Formula, Symmetry, Case, Method, Surface energy [J/m2]
La2MgPt2Zn3, Cm, "(010) surface, ending in La2MgPt2Zn3 over La2MgPt2Zn3", r²SCAN, 1.18